Calculated properties

| formula | symmetry | case | theory | result |
|---|---|---|---|---|
| CoNi8 | I4/mmm, #139 | - | r2SCAN | dω/dP of the highest-frequency phonon 2.5 cm-1/GPa; γi of the highest-frequency mode 1.99; minimum mode Grüneisen parameter for frequencies at or above 50 cm-1 1.52; bulk modulus (K) 224 GPa |
| YBiSn2O7 | Imma, #74 | n-type conduction | r2SCAN with spin–orbit coupling | S (300 K, doping 1e+18 cm⁻³) -439 uV/K; S (300 K, doping 1e+19 cm⁻³) -246 uV/K; S (300 K, doping 1e+20 cm⁻³) -92 uV/K; S (300 K, doping 1e+21 cm⁻³) -45 uV/K |